Computed values

V_O + SH complex near the a-Al2O3/a-InGaZnO4 interface, at a depth of 0.2 Å in amorphous InGaZnO4 from interface 1 by r2SCAN (remark: one site in one model; the glass itself may hold the carrier; the passivant doesn't stay bonded at the defect; an unsure charge correction; the same calculation in HSE06 missed its lab check) -> transition level above valence band of amorphous InGaZnO4 (+5/+3) 0.85 eV
N_O with added H near the a-SiO2/a-InGaZnO4 interface, at a depth of 1.1 Å in amorphous InGaZnO4 from interface 2 by TASK (remark: one site in one model; one charge is only metastable; the glass itself may hold the carrier; the passivant doesn't stay bonded at the defect; includes a wider rearrangement of the stack; an unsure charge correction; the same calculation in HSE06 missed its lab check) -> transition level above valence band of amorphous InGaZnO4 (+2/+1) -0.32 eV
Sn on Ga's site with added F near the interface of amorphous HfO2 on amorphous InGaZnO4, 1.1 Å into the amorphous InGaZnO4 from interface 1 by TASK (remark: one site in one model; the glass itself may hold the carrier; the passivant doesn't stay bonded at the defect; includes a wider rearrangement of the stack; involves a charge at which the stack's own anions bond to each other; the same calculation in HSE06 missed its lab check) -> transition level above valence band of amorphous InGaZnO4 (+2/0) 0.64 eV